Computed values

- gas-phase dissociation Sn(hmds)(OH)⁻ → Sn(OH) + hmds⁻, hmds: bis(trimethylsilyl)amido: ωB97M-V//ωB97X-D3(BJ) (remark: not checked against measurements) dissociation energy at 0 K 1.80 eV
- α-cristobalite SiO2(101) slab with single (Q3) silanols at a coverage of 4.9 nm⁻², C atom (in C4H10O2Sb; bonded to 2 H, O and C; C-O 1.44 Å, C-C 1.51 Å) of the adsorbed product of the step O-H* + Sb(OEt)3 → O-Sb(OEt)2* + EtOH, coverage 0.61 per nm²: r2SCAN on r2SCAN+rVV10 geometries (remark: the product may have lower forms) Bader charge of C (ground state) 0.49 e